DFT results

According to HSE06 on r2SCAN geometries, an O atom (bonded to 3 In and 1 Zn; 3.68 Å from the defect) at interstitial H (charge -1; as H on metal; nearest metals Zn at 1.7 Å, Zn at 2.0 Å, In at 2.0 Å, In at 2.8 Å and Zn at 3.3 Å) in non-crystalline In-Zn oxide of metal composition In:Zn = 1:2 (remark: such values missed their lab check; a learned potential made the glass; it may ionize in a larger cell; usually not the lowest form at this charge) has an electric quadrupole coupling constant C_Q of the O-17 nucleus of -2.73 MHz.
At the r²SCAN level, an O atom (bonded to 2 In and 1 Zn; 3.84 Å from the defect) at an O vacancy holding one H (charge -1; as H on metal; the missing O was bonded to 3 Ga; nearest metals Ga at 1.7 Å, Ga at 2.0 Å, Ga at 2.2 Å, Ga at 3.0 Å and Zn at 3.3 Å) in amorphous InGaZnO4 (cooled at 3 K/ps) (remark: such values missed their lab check; a learned potential made the glass; metals trap two of the electrons, and in HSE06 such forms are almost never as stable as charge +1) shows an electric quadrupole coupling constant C_Q of the O-17 nucleus of 6.02 MHz and an EFG asymmetry parameter η of 0.48.
At the LAK on r2SCAN geometries level, an O atom (bonded to 1 Ga and 2 Zn; 3.96 Å from the defect) at interstitial H (charge +1; as a hydroxyl; nearest metals Zn at 2.4 Å, Ga at 2.5 Å, Zn at 2.6 Å, Ga at 2.6 Å and Zn at 2.8 Å) in amorphous Ga-Zn oxide (Ga:Zn = 1:5) (remark: such values missed their lab check; a learned potential made the glass) shows an electric quadrupole coupling constant C_Q of the O-17 nucleus of 4.52 MHz.
According to r2SCAN with semicore states, an O atom (bonded to 4 In at 2.07 to 2.27 Å) in non-crystalline In-Zn oxide of metal composition In:Zn = 2:1 (defect-free quenched configuration #3) (remark: such values missed their lab check; a learned potential made the glass) has an electric quadrupole coupling constant C_Q of the O-17 nucleus of -2.44 MHz.
According to HSE06 on r2SCAN geometries, an O atom (bonded to 3 Ga; 3.28 Å from the defect) at interstitial H (charge -1; as a hydroxyl; nearest metals Ga at 2.4 Å, Ga at 2.4 Å, In at 2.8 Å, Ga at 2.9 Å and Ga at 3.0 Å) in amorphous oxide with a metal composition of In:Ga:Zn = 1:2:1 (remark: such values missed their lab check; a learned potential made the glass; it may ionize in a larger cell; metals trap two of the electrons, and in HSE06 such forms are almost never as stable as charge +1; includes a lasting rearrangement of the glass) has an electric quadrupole coupling constant C_Q of the O-17 nucleus of 5.67 MHz.
At the r²SCAN level, an O atom (bonded to 2 Ga and 1 Zn; 1.88 Å from the defect) at interstitial H (charge +1; as a hydroxyl; nearest metals Ga at 2.3 Å, Ga at 2.4 Å, Ga at 2.6 Å, Zn at 2.6 Å and Ga at 3.1 Å) in amorphous Ga-Zn oxide (Ga:Zn = 5:1) (remark: such values missed their lab check; a learned potential made the glass) shows an electric quadrupole coupling constant C_Q of the O-17 nucleus of 4.94 MHz and an EFG asymmetry parameter η of 0.46.
At the r²SCAN level, an O atom (bonded to 2 In and 2 Ga; 3.36 Å from the defect) at an O vacancy (charge +2; the missing O was bonded to 3 In and 1 Ga; nearest metals In at 2.4 Å, In at 2.5 Å, In at 2.5 Å, Ga at 2.5 Å and Ga at 3.2 Å) in amorphous oxide with a metal composition of In:Ga:Zn = 1:4:1 (remark: such values missed their lab check; a learned potential made the glass; includes a lasting rearrangement of the glass) shows an electric quadrupole coupling constant C_Q of the O-17 nucleus of -2.52 MHz and an EFG asymmetry parameter η of 0.70.
At the r²SCAN level, an O atom (bonded to 1 In, 1 Ga and 1 Zn; 3.36 Å from the defect) at an O vacancy with one H 2.0 Å away (charge -1; as H on metal; the missing O was bonded to 3 In and 1 Ga; the metals nearest to the vacant site are Ga at 1.8 Å, In at 1.8 Å, In at 2.2 Å, In at 2.4 Å and Ga at 3.8 Å) in amorphous oxide with a metal composition of In:Ga:Zn = 3:2:1 (remark: such values missed their lab check; a learned potential made the glass; it may ionize in a larger cell; metals trap two of the electrons, and in HSE06 such forms are almost never as stable as charge +1) shows an electric quadrupole coupling constant C_Q of the O-17 nucleus of 3.74 MHz and an EFG asymmetry parameter η of 0.67.
According to LAK on r2SCAN geometries, an O atom (bonded to 1 Ga and 2 Zn at 1.81 to 1.94 Å) in amorphous Ga-Zn oxide (Ga:Zn = 2:1) (defect-free, quenched sample 6) (remark: such values missed their lab check; a learned potential made the glass) has an electric quadrupole coupling constant C_Q of the O-17 nucleus of 3.72 MHz.
According to r²SCAN, an O atom (bonded to 2 In and 1 Ga; 2.94 Å from the defect) at interstitial H (charge -1; as a hydroxyl; nearest metals Ga at 2.3 Å, Ga at 2.4 Å, In at 2.7 Å, In at 2.8 Å and In at 3.0 Å) in amorphous oxide with a metal composition of In:Ga:Zn = 2:3:1 (remark: such values missed their lab check; a learned potential made the glass; metals trap two of the electrons, and in HSE06 such forms are almost never as stable as charge +1; includes a lasting rearrangement of the glass) has an electric quadrupole coupling constant C_Q of the O-17 nucleus of -3.23 MHz and an EFG asymmetry parameter η of 0.56.
At the r²SCAN level, an O atom (bonded to 3 In and 1 Ga; 3.72 Å from the defect) at interstitial H (charge +1; as a hydroxyl; nearest metals In at 2.3 Å, In at 2.6 Å, In at 2.7 Å, In at 2.7 Å and Ga at 3.0 Å) in non-crystalline In-Ga oxide of metal composition In:Ga = 2:1 (remark: such values missed their lab check; a learned potential made the glass; the sign means little, as η is near 1) shows an electric quadrupole coupling constant C_Q of the O-17 nucleus of 3.07 MHz and an EFG asymmetry parameter η of 0.92.
At the HSE06 on r2SCAN geometries level, an O atom (bonded to 1 In and 2 Ga; 2.83 Å from the defect) at interstitial H (charge -1; as H on metal; nearest metals Ga at 1.6 Å, Zn at 1.8 Å, Ga at 3.1 Å, In at 3.2 Å and Ga at 3.3 Å) in amorphous oxide with a metal composition of In:Ga:Zn = 1:3:2 (remark: such values missed their lab check; a learned potential made the glass; usually not the lowest form at this charge) shows an electric quadrupole coupling constant C_Q of the O-17 nucleus of 5.32 MHz.